1. amorphous Ga-Zn oxide (Ga:Zn = 1:5), Zn atom (bonded to 4 O; 2.20 Å from the defect) at an O vacancy (charge +2; the missing O was bonded to 2 Ga and 1 Zn; nearest metals Ga at 1.9 Å, Zn at 2.2 Å, Zn at 3.3 Å, Zn at 3.5 Å and Zn at 3.5 Å): HSE06 on r2SCAN geometries (remark: such values missed their lab check; a learned potential made the glass; includes a lasting rearrangement of the glass) ⁶⁷Zn C_Q 15.5 MHz
2. amorphous phase of In-Ga-Zn-O with 2:1:3 cation stoichiometry, Zn atom (bonded to 4 O; 3.33 Å from the defect) at an O vacancy with one H 3.7 Å away (charge +1; as H on metal; the missing O was bonded to 3 In and 2 Zn; the metals nearest to the vacant site are Zn at 2.2 Å, In at 2.2 Å, In at 2.3 Å, In at 2.5 Å and Zn at 2.5 Å): DFT-r2SCAN (remark: such values missed their lab check; a learned potential made the glass) ⁶⁷Zn C_Q 16.4 MHz, EFG asymmetry parameter η 0.11
3. amorphous Ga-Zn mixed oxide with a molar Ga-to-Zn ratio of 1:2, Zn atom (bonded to 3 O and 1 H; to 4 O without the defect; 1.89 Å from the defect) at an O vacancy holding one H (charge -1; as H on metal; the missing O was bonded to 2 Ga and 1 Zn; nearest metals Zn at 1.8 Å, Ga at 1.9 Å, Ga at 2.1 Å, Zn at 2.7 Å and Ga at 3.4 Å): DFT-r2SCAN (remark: such values missed their lab check; a learned potential made the glass; metals trap two of the electrons, and in HSE06 such forms are almost never as stable as charge +1) ⁶⁷Zn C_Q 39.5 MHz, EFG asymmetry parameter η 0.12
4. amorphous In-Zn mixed oxide with a molar In-to-Zn ratio of 1:3, Zn atom (bonded to 4 O; 3.15 Å from the defect) at an O vacancy holding two H (charge 0; as two H on metals; the missing O was bonded to 4 Zn; nearest metals Zn at 1.7 Å, Zn at 2.0 Å, Zn at 2.5 Å, Zn at 3.1 Å and Zn at 3.4 Å): LAK on r2SCAN geometries (remark: such values missed their lab check; a learned potential made the glass; includes a lasting rearrangement of the glass) ⁶⁷Zn C_Q -11.2 MHz
5. amorphous In-Zn mixed oxide with a molar In-to-Zn ratio of 1:5, Zn atom (bonded to 4 O; to 5 O without the defect; 3.19 Å from the defect) at an O vacancy (charge 0; the missing O was bonded to 1 In and 3 Zn; nearest metals Zn at 1.7 Å, In at 1.8 Å, Zn at 2.1 Å, Zn at 2.2 Å and Zn at 3.2 Å): HSE06 on r2SCAN geometries (remark: such values missed their lab check; a learned potential made the glass; includes a lasting rearrangement of the glass) ⁶⁷Zn C_Q 47.4 MHz
6. amorphous In-Zn mixed oxide with a molar In-to-Zn ratio of 1:2, Zn atom (bonded to 4 O; 3.88 Å from the defect) at an O vacancy (charge 0; the missing O was bonded to 2 In and 2 Zn; nearest metals Zn at 2.1 Å, Zn at 2.2 Å, In at 2.3 Å, In at 2.6 Å and Zn at 3.3 Å): HSE06 on r2SCAN geometries (remark: such values missed their lab check; a learned potential made the glass; the sign means little, as η is near 1) ⁶⁷Zn C_Q -8.7 MHz
7. amorphous In-Ga-Zn oxide (In:Ga:Zn = 5:1:6), Zn atom (bonded to 4 O; 3.65 Å from the defect) at an O vacancy holding one H (charge -1; as H on metal; the missing O was bonded to 2 In and 1 Ga; nearest metals Ga at 1.6 Å, In at 1.7 Å, In at 2.4 Å, Zn at 3.3 Å and Zn at 3.7 Å): DFT-r2SCAN (remark: such values missed their lab check; a learned potential made the glass; it may ionize in a larger cell; metals trap two of the electrons, and in HSE06 such forms are almost never as stable as charge +1) ⁶⁷Zn C_Q 18.3 MHz, EFG asymmetry parameter η 0.71
8. amorphous phase of In-Ga-Zn-O with 1:3:6 cation stoichiometry, Zn atom (bonded to 4 O; 3.46 Å from the defect) at an O vacancy (charge 0; the missing O was bonded to 1 Ga and 3 Zn; nearest metals Ga at 1.4 Å, Zn at 1.7 Å, Zn at 1.8 Å, Zn at 2.5 Å and Zn at 3.5 Å): LAK on r2SCAN geometries (remark: such values missed their lab check; a learned potential made the glass) ⁶⁷Zn C_Q 18.6 MHz
9. amorphous phase of In-Ga-Zn-O with 4:2:3 cation stoichiometry, Zn atom (bonded to 4 O; 3.86 Å from the defect) at interstitial H (charge +1; as a hydroxyl; nearest metals In at 2.6 Å, In at 2.7 Å, In at 2.8 Å, In at 2.9 Å and Ga at 3.1 Å): HSE06 on r2SCAN geometries (remark: such values missed their lab check; a learned potential made the glass) ⁶⁷Zn C_Q 9.4 MHz
10. amorphous Ga-Zn mixed oxide with a molar Ga-to-Zn ratio of 2:1, Zn atom (bonded to 4 O; to 5 O without the defect; 2.37 Å from the defect) at an O vacancy holding one H (charge +1; as H on metal; the missing O was bonded to 2 Ga and 1 Zn; nearest metals Ga at 1.6 Å, Zn at 2.4 Å, Ga at 2.4 Å, Ga at 3.1 Å and Ga at 3.1 Å): LAK on r2SCAN geometries (remark: such values missed their lab check; a learned potential made the glass) ⁶⁷Zn C_Q 19.8 MHz
11. amorphous Ga-Zn mixed oxide with a molar Ga-to-Zn ratio of 1:1, Zn atom (bonded to 4 O; 3.83 Å from the defect) at an O vacancy (charge 0; the missing O was bonded to 1 Ga and 3 Zn; nearest metals Zn at 1.4 Å, Zn at 1.8 Å, Zn at 2.1 Å, Ga at 2.2 Å and Ga at 3.5 Å): DFT-r2SCAN (remark: such values missed their lab check; a learned potential made the glass) ⁶⁷Zn C_Q -24.1 MHz, EFG asymmetry parameter η 0.88